Relaxed structures from a DFT study of B on Si's site next to Mg on Si's site in SiC (P63mc); 4H polytype, on the quasi-cubic site of Si and the quasi-cubic site of Si

They can include metastable forms, forms that only their symmetry keeps from distorting, and reference structures, such as a clean host or a free molecule. Many lattices were held, and may come from another functional. Learned potentials proposed many of the starting structures, and made any amorphous part.

A supercell with the defect (1 B, 80 C, 1 Mg and 78 Si atoms, charge -2, net moment 1 μB), relaxed in HSE06:
160
Lattice="-6.1558 10.6622 0 7.6948 -2.6655 -10.0772 -12.3116 -5.3311 0" pbc="T T T"
Si 0.001 0.003 -10.076
B -4.64 2.654 -10.062
Si -1.564 2.65 -10.062
C -4.62 2.667 -8.305
C -6.157 -5.328 -8.187
C -3.082 -5.331 -8.188
C -7.695 -2.664 -8.188
C -4.617 -2.663 -8.19
C -1.537 -2.665 -8.189
C 1.543 -2.668 -8.191
C 4.618 -2.67 -8.191
C -9.228 0 -8.185
C -6.154 0.001 -8.186
C -3.076 0.003 -8.188
C 0.004 0.002 -8.186
C 3.077 -0.001 -8.192
C -10.77 2.665 -8.188
C -7.694 2.666 -8.19
C -1.536 2.667 -8.179
C 1.537 2.667 -8.188
C -6.155 5.33 -8.193
C 0.004 5.332 -8.186
C -3.075 5.319 -8.016
Si -4.617 -6.222 -7.561
Si -6.155 -3.552 -7.559
Si -3.078 -3.554 -7.561
Si 0.009 -3.564 -7.569
Si -7.691 -0.885 -7.558
Si -4.615 -0.885 -7.56
Si -1.54 -0.886 -7.564
Si 1.54 -0.899 -7.561
Si 4.613 -0.899 -7.566
Si -9.228 1.779 -7.562
Si -6.127 1.797 -7.597
Si -3.108 1.799 -7.596
Si -0.007 1.778 -7.557
Si 3.075 1.775 -7.563
Si -7.687 4.444 -7.567
Si -4.604 4.422 -7.58
Si 1.536 4.448 -7.56
Si -0.004 7.105 -7.561
Si -1.553 4.452 -7.54
Si -3.077 7.08 -7.549
C -7.701 -6.221 -5.671
C -9.239 -3.557 -5.668
C -6.157 -3.553 -5.665
C -3.081 -3.554 -5.663
C -10.769 -0.889 -5.66
C -7.695 -0.892 -5.662
C -4.617 -0.893 -5.662
C -1.539 -0.889 -5.667
C 1.538 -0.888 -5.661
C -12.313 1.777 -5.658
C -9.236 1.777 -5.661
C -6.153 1.78 -5.684
C -3.087 1.786 -5.682
C -0.002 1.774 -5.66
C -10.777 4.441 -5.667
C -7.701 4.443 -5.667
C -4.637 4.425 -5.655
C -6.152 7.105 -5.668
C -1.519 4.432 -5.636
C -3.077 7.125 -5.641
Si -6.165 -5.333 -5.051
Si -3.079 0.01 -5.051
Si -3.082 5.327 -5.063
Si -9.232 -5.332 -5.034
Si -7.699 -2.672 -5.036
Si -4.618 -2.668 -5.019
Si -1.532 -2.669 -5.046
Si -12.308 -0.002 -5.031
Si -9.231 -0.001 -5.036
Si -6.153 0.009 -5.049
Si -0.001 -0.002 -5.038
Si -13.851 2.669 -5.029
Si -10.776 2.667 -5.033
Si -7.689 2.666 -5.049
Si -4.622 2.666 -5.04
Si -1.542 2.664 -5.039
Si 1.537 2.664 -5.039
Si -9.236 5.331 -5.042
Si -6.156 5.326 -5.042
Si -4.614 7.997 -5.034
C -10.777 -2.668 -3.151
C -7.706 -2.681 -3.16
C -6.155 0.008 -3.171
C -3.078 0.007 -3.17
C -7.694 2.666 -3.156
C -12.329 5.32 -3.185
C -9.239 5.329 -3.154
C -3.079 5.331 -3.155
C -7.686 7.99 -3.168
C -9.23 -5.333 -3.143
C -4.622 -2.673 -3.119
C -12.307 0.003 -3.142
C -9.233 -0.002 -3.144
C 0 -0.003 -3.146
C -13.843 2.67 -3.139
C -10.776 2.671 -3.141
C -4.618 2.662 -3.147
C -1.541 2.661 -3.148
C -6.162 5.332 -3.146
C -4.616 7.996 -3.145
Si -7.675 -4.455 -2.484
Si -10.768 -4.445 -2.515
Si -12.314 -1.777 -2.519
Si -9.232 -1.785 -2.512
Si -6.185 -1.766 -2.507
Si -3.054 -1.768 -2.508
Si -13.851 0.893 -2.519
Si -10.771 0.895 -2.512
Si -7.689 0.889 -2.517
Si -4.616 0.882 -2.523
Si -1.541 0.886 -2.513
Si -15.385 3.554 -2.512
Si -12.312 3.577 -2.484
Si -9.232 3.555 -2.518
Si -6.155 3.554 -2.522
Si -3.079 3.555 -2.522
Si -10.808 6.181 -2.517
Si -7.704 6.224 -2.521
Si -4.617 6.219 -2.522
Si -6.155 8.88 -2.512
C -6.322 -1.693 -0.696
C -10.915 5.874 -0.661
C -9.074 8.963 -0.692
C -10.752 -4.442 -0.621
C -12.317 -1.766 -0.622
C -9.262 -1.79 -0.619
C -13.847 0.903 -0.622
C -10.776 0.906 -0.619
C -7.704 0.914 -0.622
C -4.613 0.885 -0.627
C -1.52 0.916 -0.618
C -9.223 3.543 -0.622
C -15.376 3.555 -0.619
C -12.313 3.643 -0.589
C -6.154 3.558 -0.624
C -3.078 3.561 -0.623
C -13.751 6.163 -0.588
C -7.716 6.224 -0.624
C -4.619 6.221 -0.622
C -6.115 8.88 -0.617
Si -13.848 -2.656 -0.003
Si -10.782 -2.666 -0.004
Si -7.684 -2.688 -0.019
Si -15.389 0.007 -0.004
Si -12.311 0.01 -0.005
Si -9.233 -0.003 -0.006
Si -6.169 -0.016 -0.017
Si -3.058 -0.017 -0.018
Si -16.908 2.67 -0.001
Si -13.827 2.698 -0.001
Si -10.794 2.701 -0.002
Si -4.617 2.658 -0.008
Si -18.455 5.329 -0.006
Si -15.338 5.338 -0.006
Si -6.169 5.336 -0.004
Mg -10.789 7.975 -0.024
Si -7.688 8.02 -0.013
